non-crystalline Al₂O₃ with 7.2 surface OH groups per square nanometer, reaction O-H* + MoO2Br2 → O-MoO2Br* + HBr at a full inhibitor layer of aniline (bound by aniline + OH* → C6H6N* + H2O; 4.5 per nm²), lateral cell area 1.11 nm², under 10 Pa of gas
functional: transition-state theory on rev-vdW-DF2//r2SCAN+rVV10
remark: not checked against measurements; from a constrained structure, not a true saddle; one patch of a glass that a learned potential made; the slab has a lower form; the top may be a constrained point on the way into the layer; with estimated vibrations
log10 of the net turnover frequency in s⁻¹ at 250 °C, neglecting competing reactions: -17.1
log10 of the net turnover frequency in s⁻¹ at 400 °C, neglecting competing reactions: -13.5
log10 of the net turnover frequency in s⁻¹ at 550 °C, neglecting competing reactions: -11.2

bare W(110), reaction Hf(NMe2)4 → C8H23HfN4* + H* (by C-H scission; Hf(NMe2)4 = tetrakis(dimethylamido)hafnium) at a full inhibitor layer of N,N-dimethylaniline (bound by PhNMe2 → C8H10N* + ½ H2; 2.0 per nm²), 1.48 nm² cell, gas at 10 Pa
functional: transition-state theory on r2SCAN+rVV10
remark: not checked against measurements; assumes that the H is carried off; with estimated vibrations
log10 of the net turnover frequency in s⁻¹ at 150 °C, neglecting competing reactions: -10.9
log10 of the net turnover frequency in s⁻¹ at 250 °C, neglecting competing reactions: -10.1
log10 of the net turnover frequency in s⁻¹ at 350 °C, neglecting competing reactions: -9.5

amorphous HfO2 with 6.7 OH per nm², reaction O-H* + HfCl4 → O-HfCl3* + HCl at a full inhibitor layer of trimethoxy(phenyl)silane (bound by SiPh(OMe)3 + H* → SiC8H11O2* + CH4O; 2.5 per nm²), 1.19 nm² cell, gas at 10 Pa
functional: transition-state theory on optB88-vdW//r2SCAN+rVV10
remark: not checked against measurements; an unconfirmed saddle; one patch of a glass that a learned potential made; other bonds change too; with estimated vibrations
log10 of the net turnover frequency in s⁻¹ at 150 °C, neglecting competing reactions: -6.1
log10 of the net turnover frequency in s⁻¹ at 250 °C, neglecting competing reactions: -5.3
log10 of the net turnover frequency in s⁻¹ at 350 °C, neglecting competing reactions: -4.7

non-crystalline SiO₂ with 4.1 surface OH groups per square nanometer, reaction Ru(tmm)(CO)3 → Ru(tmm)(CO)2* + CO (Ru(tmm)(CO)3 = tricarbonyl(trimethylenemethane)ruthenium) at a full inhibitor layer of trimethoxy(propyl)silane (bound by Si(nPr)(OMe)3 + H* → SiC5H13O2* + CH4O; 2.8 per nm²), less one molecule per cell,, lateral cell area 1.45 nm², under 10 Pa of gas
functional: transition-state theory on ωB97M-V//r2SCAN+rVV10
remark: not checked against measurements; an unconfirmed saddle; one patch of a glass that a learned potential made; the separated products may be too high; the slab has a lower form; with estimated vibrations
log10 of the net turnover frequency in s⁻¹ at 150 °C, neglecting competing reactions: -11.6
log10 of the net turnover frequency in s⁻¹ at 250 °C, neglecting competing reactions: -9.7
log10 of the net turnover frequency in s⁻¹ at 350 °C, neglecting competing reactions: -8.4

amorphous Si₃N₄ with 4.3×10¹⁴ cm⁻² NH₂ and 4.3×10¹⁴ cm⁻² NH, reaction N-H* + MoO2Cl2 → N-MoO2Cl* + HCl at a full inhibitor layer of methanesulfonic acid (bound by MeSO3H + NH2* → CH3SO3* + NH3; 3.4 per nm²), less one molecule per cell,, lateral cell area 1.16 nm², under 10 Pa of gas
functional: transition-state theory on optB88-vdW//r2SCAN+rVV10
remark: not checked against measurements; its edge-sharing tetrahedra may be unusually reactive; one patch of a glass that a learned potential made; the slab has a lower form; with estimated vibrations
log10 of the net turnover frequency in s⁻¹ at 250 °C, neglecting competing reactions: -5.1
log10 of the net turnover frequency in s⁻¹ at 400 °C, neglecting competing reactions: -4.3
log10 of the net turnover frequency in s⁻¹ at 550 °C, neglecting competing reactions: -3.6

clean Ru(0001), reaction MoCl5 → MoCl5* (between the inhibitors) at a full inhibitor layer of acetylacetone (enol) (bound by Hacac → C5H7O2* + ½ H2; 2.5 per nm²), lateral cell area 1.57 nm², under 10 Pa of gas
functional: transition-state theory on rev-vdW-DF2//r2SCAN+rVV10
remark: not checked against measurements; from a constrained structure, not a true saddle; its electronic state is in doubt; the adsorbed precursor is ionized, so this holds only at about one per cell; the inhibitors move aside, over an unknown barrier; the top may be a constrained point on the way into the layer; with estimated vibrations
log10 of the net turnover frequency in s⁻¹ at 250 °C, neglecting competing reactions: 4.1
log10 of the net turnover frequency in s⁻¹ at 400 °C, neglecting competing reactions: 3.9
log10 of the net turnover frequency in s⁻¹ at 550 °C, neglecting competing reactions: 3.3